Computed values

At the r2SCAN meta-GGA level, CaY3BiSi3O13 (P-3, trigonal) shows an atomic volume of 12.5 Å³ per atom.

According to HSE06 hybrid DFT, BiZrO4 (P-1, triclinic) has an atomic volume of 13.2 Å³ per atom.